Computed values

Q: What does GGA-PBEsol give for 4H-GeC (+1% (0001) biaxial strain)?
A: The hole mass (harmonic mean over directions) is 0.399 m_e, the energy relative to the unstrained cell is 3.310 meV/atom and the mean in-plane stress, positive in tension is 4.633 GPa.

Task: estimate the PBE+D3(BJ) result for ordered AlTe<sub>0.25</sub>Se<sub>0.5</sub>S<sub>0.25</sub> [P3m1, trigonal].
Answer: hole mass (harmonic mean over directions) 0.310 m_e, shear modulus (Hill average) 18.22 GPa, Young's modulus (Hill average) 45.54 GPa, elastic constant C11 90.17 GPa and elastic constant C12 23.66 GPa

Task: estimate the PBE+D3(BJ) result for ordered W<sub>0.25</sub>Mo<sub>0.75</sub>S<sub>1.75</sub>Se<sub>0.25</sub> [P3m1, trigonal].
Answer: hole mass (harmonic mean over directions) 0.938 m_e

Task: estimate the r²SCAN result for MgGeO3 [Cm].
Answer: hole mass (harmonic mean over directions) 4.149 m_e

Task: estimate the GGA-PBE result for the tin nitride Sn<sub>3</sub>N<sub>4</sub> [I-43d, cubic] (remark: doubtful).
Answer: hole mass (harmonic mean over directions) 2.441 m_e

Task: estimate the mBJ result for the potassium scandium silver oxide KScAg<sub>4</sub>O<sub>4</sub> [I-4m2, tetragonal] (at p = 10 GPa).
Answer: hole mass (harmonic mean over directions) 1.762 m_e

Q: What does GGA-PBEsol give for the calcium indium tantalum oxide Ca<sub>2</sub>InTaO<sub>6</sub> [I4/m, tetragonal] (remark: doubtful)?
A: The hole mass (harmonic mean over directions) is 4.427 m_e.

Task: estimate the rVV10 result for Al2 As1 B2 N3 [Pmm2, orthorhombic] (at p = 8 GPa) (remark: doubtful: the gap is so narrow that the bands may be inverted).
Answer: hole mass (harmonic mean over directions) 0.208 m_e

Q: What does GGA-PBEsol give for the lithium niobium oxide LiNbO<sub>3</sub> [C2/m, monoclinic] (uniaxial strain ∥ [100]: +1.6%) (remark: doubtful)?
A: The hole mass (harmonic mean over directions) is 1.491 m_e.

Task: estimate the GGA-PBE result for CaCdPF [P4/nmm] (remark: doubtful).
Answer: hole mass (harmonic mean over directions) 0.412 m_e

Q: What does GGA-PBE give for ilmenite MgTiO<sub>3</sub> (ε = -3% along [11-20], all other strain components zero) (remark: doubtful)?
A: The hole mass (harmonic mean over directions) is 1.732 m_e.

Q: What does r²SCAN give for MgZn3O4 [P3m1] (-1% biaxial strain in the (0001) plane)?
A: The hole mass (harmonic mean over directions) is 0.784 m_e, the energy relative to the unstrained cell is 1.740 meV/atom and the mean in-plane stress, positive in tension is -2.274 GPa.